Simulation summary

Within PBE+D3(BJ), ordered W0.5Mo0.5Se2 (P-6m2) is found to have a cell volume per atom of 19.8 Å^3/atom.
HgInB2C2 (P-3m1) was studied in r2SCAN+rVV10, where its ΔEf equals 0.38 eV per atom.
Within LDA, orthorhombic chromium arsenide (remark: doubtful) is found to have an average DOS within approximately ±0.2 eV of the Fermi level of 0.457 states/eV per atom.
Within r²SCAN, RuV2IrO6 (R3) is found to have a ΔEf of -1.75 eV per atom.
Within Stillinger-Weber (force field), ordered Hg0.5Zn0.5S (P3m1) (-3% [11-20] uniaxial strain) is found to have a lowest zone-center optical phonon frequency (negative if imaginary) of 72.20 1/cm.
ScAlTe3 (P3m1) was studied in r2SCAN+D3(BJ), where its reciprocal of the direction-averaged inverse hole effective mass equals 0.525 m_e.
GeSi6C7 (I-4m2) ((100) biaxial strain, ε = -3%) was studied in MACE-MPA-0+D3(BJ) (machine-learned potential), where its cell volume per atom equals 10.1 Å^3/atom.
K2HF (P4/mmm) ((110) biaxial strain, ε = +2%) was studied in PBEsol, where its electron effective mass equals 0.73 m_e.
SnZrTe4 (P-3m1) ((0001) biaxial strain, ε = +0.5%) was studied in rVV10, where its cell volume per atom equals 32.8 Å^3/atom.
Within PBE, ZrHf2SiO8 (I-4m2) is found to have an electron effective mass of 0.60 m_e.
NiPd (P-6m2) ((10-10) biaxial strain, ε = -1.5%) was studied in PBE, where its cell volume per atom equals 13.2 Å^3/atom.
Within MACE-MPA-0 (machine-learned potential), a nanosheet of chromium(III) chloride (biaxial in-plane strain ε = +3%) (remark: without LO-TO splitting) is found to have a highest phonon wavenumber at q = 0 (without LO–TO splitting) of 334 1/cm.
Within MACE-MPA-0 (machine-learned potential), SiGe (R-3m) is found to have a Voigt–Reuss–Hill shear modulus of 47.05 GPa, a VRH-averaged elastic modulus E of 117.6 GPa, an elastic constant C11 of 148.9 GPa, an elastic constant C12 of 48.33 GPa, an elastic constant C13 of 36.57 GPa and an elastic constant C33 of 165.4 GPa.
AlGa2In3N6 (Cm) was studied in SevenNet-l3i5 (machine-learned potential), where its cell volume per atom equals 13.6 Å^3/atom.
CuAu-ordered In0.5Ga0.5Sb was studied in PBE0, where its theoretical direct band gap equals 1.263 eV. In the lab, In0.5Ga0.5Sb (alloy, F-43m) shows a band gap of 0.34 eV.
NbWMo2Ge8 (Pmmm) (+2% uniaxial strain along [100]) was studied in LDA, where its average DOS within approximately ±0.4 eV of the Fermi level equals 0.298 states/eV per atom.
Within MACE-MPA-0+D3(BJ) (machine-learned potential), GaLaBaO4 (I4mm) is found to have an elastic constant C44 of 52.89 GPa, a Voigt-Reuss-Hill Poisson ratio ν_VRH of 0.306, a longitudinal acoustic velocity (polycrystalline average) of 5.548 km/s, a S-wave velocity of the polycrystalline material of 2.935 km/s and a ΘD (elastic) of 403.0 K.
ordered YIn0.5Ga1.5N3 (P31m) was studied in PBEsol, where its a-axis lattice constant equals 5.945 Å, its c equals 5.548 Å, its volumetric mass density equals 5.728 g cm⁻³ and its average nearest-neighbor distance equals 2.008 Å.
Within PBE, ordered CdSe0.2Te0.8 (C2/m) is found to have a cell volume per atom of 27.6 Å^3/atom.
Within PBEsol, ordered Nb0.5Ta0.5C (R-3m) (in the unit cell of HfTaC2) (remark: without LO-TO splitting) is found to have a highest phonon wavenumber at q = 0 (without LO–TO splitting) of 629 1/cm.
chalcopyrite magnesium silicon nitride (I-42d) (-1% [001] uniaxial strain) was studied in PBE, where its electron effective mass equals 0.43 m_e.
Within PBE, Sn6O (P-31m) (at 8 GPa) is found to have an average DOS within approximately ±0.2 eV of the Fermi level of 0.543 states/eV per atom.
Within PBEsol, Hf2LaNaO6 (P4/mmm) is found to have a theoretical direct band gap of 3.626 eV.
ordered Li0.5K0.5Br (P4/mmm) was studied in PBE, where its volumetric mass density equals 3.114 g cm⁻³, its average nearest-neighbor distance equals 3.272 Å, its a-axis lattice constant equals 3.779 Å, its c equals 23.06 Å and its average distance from the K site to the atoms in its nearest-neighbour shell equals 3.561 Å.